Compound, System, Theory, Remark, Isotropic hyperfine parameter a for ²⁷Al [MHz], ²⁷Al dipolar hyperfine coupling b (A_∥ = a_iso + 2b) [MHz]
sapphire (aluminum oxide), "Al-site Fe, charge -1, spin 2, about C1 symmetry, nucleus: Al with 6 O at 1.82 to 1.99 Å, 3.16 Å from the atom with the most spin", HSE06, the isotropic part lacks core polarization, 1.56, 0.65